DFT results

one Ar atom on free-standing monolayer h-BN with a six-atom hole (one ring) whose 6 rim atoms each carry one H by transition-state theory on RPBE-D3(0) on r2SCAN+rVV10 geometries (remark: not checked against measurements; rough, by a factor of ten or more; no tunnelling) -> log10 of the rate of crossing the barrier through the sheet in s⁻¹ (per opening, from the gas at 1 bar, 25 °C) -18.8, log10 of the rate of crossing the barrier through the sheet in s⁻¹ (per opening, from the gas at 1 bar, 400 °C) -4.9
one H2 molecule on free-standing monolayer h-BN with a ten-atom hole (two fused rings) whose 8 rim atoms each carry one H, the relaxed defect's two sides differ, and one is called the upper by transition-state theory on rev-vdW-DF2 on r2SCAN+rVV10 geometries (remark: not checked against measurements; rough, by a factor of ten or more; no tunnelling) -> log10 of the rate of crossing the barrier through the sheet in s⁻¹ (per opening, from the gas at 1 bar, 25 °C) 6.4, log10 of the rate of crossing the barrier through the sheet in s⁻¹ (per opening, from the gas at 1 bar, 400 °C) 7.3
one NO molecule on a suspended pristine bilayer of hexagonal SiO$_2$ by transition-state theory on HSE06-D3(BJ) on r2SCAN+rVV10 geometries (remark: not checked against measurements; rough, by a factor of ten or more; no tunnelling) -> log10 of the rate of crossing the barrier through the sheet in s⁻¹ (per opening, from the gas at 1 bar, 25 °C) -6.7, log10 of the rate of crossing the barrier through the sheet in s⁻¹ (per opening, from the gas at 1 bar, 400 °C) -0.2
one Ar atom on free-standing graphene with a divacancy whose 4 rim atoms are replaced by N by transition-state theory on rev-vdW-DF2 on r2SCAN+rVV10 geometries (remark: not checked against measurements; rough, by a factor of ten or more; no tunnelling) -> log10 of the rate of crossing the barrier through the sheet in s⁻¹ (per opening, from the gas at 1 bar, 25 °C) -96.3, log10 of the rate of crossing the barrier through the sheet in s⁻¹ (per opening, from the gas at 1 bar, 400 °C) -39.5
one Ne atom on free-standing monolayer 1H-MoS2 with O in place of one S of the upper face by transition-state theory on RPBE-D3(0) on r2SCAN+rVV10 geometries (remark: not checked against measurements; bonds of the sheet break open; new bonds form within the sheet; assumes that the spin changes freely; rough, by a factor of ten or more; no tunnelling) -> log10 of the rate of crossing the barrier through the sheet in s⁻¹ (per opening, from the gas at 1 bar, 25 °C) -141.6, log10 of the rate of crossing the barrier through the sheet in s⁻¹ (per opening, from the gas at 1 bar, 400 °C) -59.2
one Ne atom on free-standing graphene with a 21.8° tilt boundary of pentagons and heptagons by transition-state theory on HSE06-D3(BJ) on r2SCAN+rVV10 geometries (remark: not checked against measurements; rough, by a factor of ten or more; no tunnelling) -> log10 of the rate of crossing the barrier through the sheet in s⁻¹ (per opening, from the gas at 1 bar, 25 °C) -218.7, log10 of the rate of crossing the barrier through the sheet in s⁻¹ (per opening, from the gas at 1 bar, 400 °C) -93.8
individual F atom on a suspended single-layer h-BN membrane with an isolated boron monovacancy by transition-state theory on r2SCAN+rVV10 (remark: not checked against measurements; only between two bound sites, not for getting free; leaving the opening costs more; rough, by a factor of ten or more; no tunnelling) -> log10 of the rate of crossing the barrier through the sheet in s⁻¹ (from where it lands, 25 °C) -3.2, log10 of the prefactor for crossing the barrier through the sheet in s⁻¹ (from where it lands, 25 °C) 12.5, log10 of the rate of crossing the barrier through the sheet in s⁻¹ (from where it lands, 400 °C) 5.6, log10 of the prefactor for crossing the barrier through the sheet in s⁻¹ (from where it lands, 400 °C) 12.5
one Ar atom on free-standing monolayer 1H-WS2 with two S vacancies, one in each face and as close as they can be by transition-state theory on r2SCAN+rVV10 (remark: not checked against measurements; bonds of the sheet break open; new bonds form within the sheet; an electronic state is unsure; rough, by a factor of ten or more; no tunnelling) -> log10 of the rate of crossing the barrier through the sheet in s⁻¹ (per opening, from the gas at 1 bar, 25 °C) -126.2, log10 of the prefactor for crossing the barrier through the sheet in s⁻¹ (per opening, from the gas at 1 bar, 25 °C) 5.5, log10 of the rate of crossing the barrier through the sheet in s⁻¹ (per opening, from the gas at 1 bar, 400 °C) -52.6, log10 of the prefactor for crossing the barrier through the sheet in s⁻¹ (per opening, from the gas at 1 bar, 400 °C) 5.7
one H2 molecule on free-standing graphene with a six-atom hole (one ring) whose 6 rim atoms are replaced by N by transition-state theory on r2SCAN+rVV10 (remark: not checked against measurements; the molecule can also react with the sheet; rough, by a factor of ten or more; no tunnelling) -> log10 of the rate of crossing the barrier through the sheet in s⁻¹ (per opening, from the gas at 1 bar, 25 °C) 4.8, log10 of the prefactor for crossing the barrier through the sheet in s⁻¹ (per opening, from the gas at 1 bar, 25 °C) 6.6, log10 of the rate of crossing the barrier through the sheet in s⁻¹ (per opening, from the gas at 1 bar, 400 °C) 6.6, log10 of the prefactor for crossing the barrier through the sheet in s⁻¹ (per opening, from the gas at 1 bar, 400 °C) 7.3
one Ar atom + pristine 1L-MoS$_2$ (1H phase, no substrate) by transition-state theory on HSE06-D3(BJ) on r2SCAN+rVV10 geometries (remark: not checked against measurements; rough, by a factor of ten or more; no tunnelling) -> log10 of the rate of crossing the barrier through the sheet in s⁻¹ (per opening, from the gas at 1 bar, 25 °C) -221.6, log10 of the rate of crossing the barrier through the sheet in s⁻¹ (per opening, from the gas at 1 bar, 400 °C) -95.1
individual Br atom on a suspended single-layer h-BN membrane with an isolated nitrogen monovacancy, the relaxed defect's two sides differ, and one is called the upper by transition-state theory on RPBE-D3(0) on r2SCAN+rVV10 geometries (remark: not checked against measurements; the atom probably desorbs more easily than it passes; assumes that the spin changes freely; rough, by a factor of ten or more; no tunnelling) -> log10 of the rate of crossing the barrier through the sheet in s⁻¹ (from where it lands from above, 25 °C) -104.8, log10 of the rate of crossing the barrier through the sheet in s⁻¹ (from where it lands from above, 400 °C) -40.0
one xenon atom on suspended defect-free graphene by transition-state theory on RPBE-D3(0) on r2SCAN+rVV10 geometries (remark: not checked against measurements; bonds of the sheet break open; rough, by a factor of ten or more; no tunnelling) -> log10 of the rate of crossing the barrier through the sheet in s⁻¹ (per opening, from the gas at 1 bar, 25 °C) -317.0, log10 of the rate of crossing the barrier through the sheet in s⁻¹ (per opening, from the gas at 1 bar, 400 °C) -137.4
one Ne atom on free-standing monolayer h-BN with a four-atom hole (one N and its three neighbours) whose 6 rim atoms are replaced by O by transition-state theory on r2SCAN+rVV10 (remark: not checked against measurements; rough, by a factor of ten or more; no tunnelling) -> log10 of the rate of crossing the barrier through the sheet in s⁻¹ (per opening, from the gas at 1 bar, 25 °C) 3.7, log10 of the prefactor for crossing the barrier through the sheet in s⁻¹ (per opening, from the gas at 1 bar, 25 °C) 6.2, log10 of the rate of crossing the barrier through the sheet in s⁻¹ (per opening, from the gas at 1 bar, 400 °C) 5.3, log10 of the prefactor for crossing the barrier through the sheet in s⁻¹ (per opening, from the gas at 1 bar, 400 °C) 6.4
individual Cl atom on a suspended single-layer h-BN membrane with an isolated boron monovacancy by transition-state theory on r2SCAN+rVV10 (remark: not checked against measurements; rough, by a factor of ten or more; no tunnelling) -> log10 of the rate of crossing the barrier through the sheet in s⁻¹ (from where it lands, 25 °C) -27.9, log10 of the prefactor for crossing the barrier through the sheet in s⁻¹ (from where it lands, 25 °C) 12.1, log10 of the rate of crossing the barrier through the sheet in s⁻¹ (from where it lands, 400 °C) -5.6, log10 of the prefactor for crossing the barrier through the sheet in s⁻¹ (from where it lands, 400 °C) 12.2
one Kr atom on free-standing monolayer h-BN with a six-atom hole (one ring) whose 6 rim atoms each carry one H by transition-state theory on rev-vdW-DF2 on r2SCAN+rVV10 geometries (remark: not checked against measurements; rough, by a factor of ten or more; no tunnelling) -> log10 of the rate of crossing the barrier through the sheet in s⁻¹ (per opening, from the gas at 1 bar, 25 °C) -27.7, log10 of the rate of crossing the barrier through the sheet in s⁻¹ (per opening, from the gas at 1 bar, 400 °C) -9.0
one He atom on free-standing graphene with a six-atom hole (one ring) by transition-state theory on HSE06-D3(BJ) on r2SCAN+rVV10 geometries (remark: not checked against measurements; rough, by a factor of ten or more; no tunnelling) -> log10 of the rate of crossing the barrier through the sheet in s⁻¹ (per opening, from the gas at 1 bar, 25 °C) 6.3, log10 of the rate of crossing the barrier through the sheet in s⁻¹ (per opening, from the gas at 1 bar, 400 °C) 7.1
one Ne atom + pristine 1L-TaS$_2$ (1H phase, no substrate) by transition-state theory on RPBE-D3(0) on rev-vdW-DF2 geometries (remark: not checked against measurements; rough, by a factor of ten or more; no tunnelling) -> log10 of the rate of crossing the barrier through the sheet in s⁻¹ (per opening, from the gas at 1 bar, 25 °C) -95.0, log10 of the rate of crossing the barrier through the sheet in s⁻¹ (per opening, from the gas at 1 bar, 400 °C) -38.8
one Xe atom on free-standing monolayer h-BN with a ten-atom hole (two fused rings) whose 8 rim atoms each carry one H, the relaxed defect's two sides differ, and one is called the upper by transition-state theory on rev-vdW-DF2 on r2SCAN+rVV10 geometries (remark: not checked against measurements; rough, by a factor of ten or more; no tunnelling) -> log10 of the rate of crossing the barrier through the sheet in s⁻¹ (per opening, from the gas at 1 bar, 25 °C) -2.1, log10 of the rate of crossing the barrier through the sheet in s⁻¹ (per opening, from the gas at 1 bar, 400 °C) 2.5
one Se atom on free-standing monolayer h-BN with a divacancy by transition-state theory on RPBE-D3(0) on r2SCAN+rVV10 geometries (remark: not checked against measurements; bonds of the sheet break open; only between two bound sites, not for getting free; leaving the opening costs more; rough, by a factor of ten or more; no tunnelling) -> log10 of the rate of crossing the barrier through the sheet in s⁻¹ (from where it lands, 25 °C) 4.3, log10 of the rate of crossing the barrier through the sheet in s⁻¹ (from where it lands, 400 °C) 8.9
single Se atom on freestanding graphene with one C monovacancy by transition-state theory on rev-vdW-DF2 on r2SCAN+rVV10 geometries (remark: not checked against measurements; only between two bound sites, not for getting free; rough, by a factor of ten or more; no tunnelling) -> log10 of the rate of crossing the barrier through the sheet in s⁻¹ (from where it lands, 25 °C) -55.8, log10 of the rate of crossing the barrier through the sheet in s⁻¹ (from where it lands, 400 °C) -17.7